Simulation summary

r2SCAN gives CrMnAs in F-43m a formation energy per atom of -0.19 eV per atom.

r2SCAN gives Cr2Co5Ir in Amm2 a formation energy per atom of 0.05 eV per atom.